Calculated properties

| Crystal | Space group | Case | Functional | Lattice parameter along the a axis [angstrom] | Lattice parameter b [angstrom] | Unit-cell parameter c [angstrom] | Mass density [g/cc] | Nearest-neighbor distance averaged over all atoms [angstrom] | Shortest bond length from Zr to its first coordination sphere [angstrom] |
|---|---|---|---|---|---|---|---|---|---|
| monoclinic HfZr₇N₈ | C2/m | (001) in-plane biaxial strain of -0.75% | PBEsol | 11.04 | 6.384 | 5.600 | 8.277 | 2.252 | 2.265 |